Calculated properties

Al(iPr-amd)Cl adsorbed on Al-terminated Ni2Al3(10-11), iPr-amd: N,N'-diisopropylacetamidinate; RPBE//rev-vdW-DF2 (remark: the same calculation in rev-vdW-DF2 missed its lab check); formation energy w.r.t. Al(s) + CH4(g) + NH3(g) + HCl(g) + H2(g) 6.28 eV